crystal; method; remark; Ead, free-atom reference (negative for exothermic adsorption) [eV]
B/MgO(100) (single adatom, bare surface); HSE06+D3(BJ)//r2SCAN+rVV10; not checked against measurements; -2.695
F/Ir(100) (single adatom); GGA-PBEsol; not checked against measurements; -4.066